DFT results

CCSD(T)//ωB97X-D3(BJ) predicts that the homogeneous gas reaction in which BCl₃ and AlH(CH₃)₂ swap ligands to yield BHCl₂ and Al(CH₃)₂Cl (remark: not checked against measurements) has an enthalpy change from reactants to products at 298 K of -101.9 kJ/mol.
ωB97M-V//ωB97X-D3(BJ) (ωB97X-V for some structures) gives the gas-phase oxidative addition Ru(cymene) + HCl → RuH(cymene)Cl (cymene: p-cymene) (remark: this method missed its lab check on transition metals' reaction enthalpies) an enthalpy change from reactants to products at 298 K of -238.5 kJ/mol, a free enthalpy of reaction Δ_rG at 100 °C and 1 bar of -178.3 kJ/mol, a free enthalpy of reaction Δ_rG at 200 °C and 1 bar of -161.6 kJ/mol, a free enthalpy of reaction Δ_rG at 300 °C and 1 bar of -144.8 kJ/mol and a free enthalpy of reaction Δ_rG at 400 °C and 1 bar of -127.9 kJ/mol.
ωB97M-V//PBE0-D3(BJ) gives the gas-phase reaction WOCl2 → WCl2 + O (remark: not checked against measurements; a ground state's spin is unsure) a molar enthalpy of reaction at 298 K of 724.1 kJ/mol.
ωB97M(2)//PBE0-D3(BJ) gives the gas-phase reaction Zr(NEt2)(OMe)3 → Zr(NHEt)(OMe)3 + C2H4 (remark: not checked against measurements) a reaction enthalpy change, ΔH_rxn (298 K) of 81.8 kJ/mol.
ωB97M-V//PBE0-D3(BJ) predicts that the gas-phase reaction Hf(nPr)(OMe)3 → HfH(OMe)3 + propene (remark: not checked against measurements) has a reaction enthalpy change, ΔH_rxn (298 K) of 104.2 kJ/mol, a Δ_rG (298 K, 1 bar) of 57 kJ/mol, a Δ_rG (500 K, 1 bar) of 21 kJ/mol and a Δ_rG (700 K, 1 bar) of -14 kJ/mol.
ωB97M(2)//PBE0-D3(BJ) gives the gas-phase reaction PdCp2 + H2O → PdCp(OH) + CpH (remark: not checked against measurements; a ground state's spin is unsure) a reaction enthalpy change, ΔH_rxn (298 K) of 140.3 kJ/mol.
ωB97M-V//ωB97X-D3(BJ) gives AlH(CH₃)₂ + N₂H₄ → Al(NH₂NH)(CH₃)₂ + H₂ (gas-phase protonolysis) an enthalpy change from reactants to products at 298 K of -88.6 kJ/mol, a free enthalpy of reaction Δ_rG at 100 °C and 1 bar of -70.7 kJ/mol, a free enthalpy of reaction Δ_rG at 200 °C and 1 bar of -66.7 kJ/mol, a free enthalpy of reaction Δ_rG at 300 °C and 1 bar of -63.2 kJ/mol and a free enthalpy of reaction Δ_rG at 400 °C and 1 bar of -60.0 kJ/mol.
ωB97M(2)//PBE0-D3(BJ) gives the gas-phase reaction Ga(iPr-amd) + H2O → Ga(OH) + HiPr-amd (iPr-amd: N,N'-diisopropylacetamidinato) (remark: not checked against measurements) a reaction enthalpy change, ΔH_rxn (298 K) of -7.6 kJ/mol.
PBE0-D3(BJ)//ωB97X-D3(BJ) predicts that the gas-phase reaction MoOCl4 + SiCl(OSiH3)3 → Mo(OSi(OSiH3)3)Cl5 (second reactant: a molecular model of a chloride; surface modeled: silica) (remark: not checked against measurements) has an enthalpy change from reactants to products at 298 K of 16.6 kJ/mol.
ωB97M-V//PBE0-D3(BJ) predicts that the gas-phase reaction La(vinyl)3 → LaH(vinyl)2 + C2H2 (remark: not checked against measurements) has a reaction enthalpy change, ΔH_rxn (298 K) of 191.9 kJ/mol, a Δ_rG (298 K, 1 bar) of 155 kJ/mol, a Δ_rG (500 K, 1 bar) of 128 kJ/mol and a Δ_rG (700 K, 1 bar) of 99 kJ/mol.
CCSD(T)//ωB97X-D3(BJ) gives the vapor-phase conversion of MoCl₄ into MoH(CH₃O)Cl₄ via CH₃OH oxidative addition (remark: the same calculation in ωB97M-V missed its lab check on transition metals' reaction enthalpies) an enthalpy change from reactants to products at 298 K of 91.3 kJ/mol.
r²SCAN-D4//ωB97X-D3(BJ) predicts that the gas-phase ligand exchange Rh(hfac)(CO)2 + Al(CH3)3 → Rh(CH3)(CO)2 + Al(hfac)(CH3)2 (hfac: hexafluoroacetylacetonate) (remark: not checked against measurements) has an enthalpy change from reactants to products at 298 K of -34.8 kJ/mol.
optB88-vdW//PBE0-D3(BJ) predicts that the gas-phase reaction WBr3 → WBr2 + Br (remark: not checked against measurements; a ground state's spin is unsure) has a molar enthalpy of reaction at 298 K of 375.8 kJ/mol.
PBE0-D3(BJ) predicts that the gas-phase reaction AlH3(N(CH3)3) → AlH2(N(CH3)3) + H (remark: not checked against measurements) has a molar enthalpy of reaction at 298 K of 349.4 kJ/mol and an entropy of reaction at 298 K and 1 bar of 126 J/(mol K).
PBE0-D3(BJ) gives the gas-phase reaction ZrF4 + H2O → ZrF3(OH) + HF (remark: not checked against measurements) a reaction enthalpy change, ΔH_rxn (298 K) of 42.4 kJ/mol and an entropy of reaction at 298 K and 1 bar of 14 J/(mol K).
ωB97M-V//PBE0-D3(BJ) predicts that the gas-phase reaction WO2Cl2 + H2 → WO2HCl + HCl (remark: not checked against measurements) has a reaction enthalpy change, ΔH_rxn (298 K) of 109.6 kJ/mol, a Δ_rG (298 K, 1 bar) of 100 kJ/mol, a Δ_rG (500 K, 1 bar) of 93 kJ/mol and a Δ_rG (700 K, 1 bar) of 88 kJ/mol.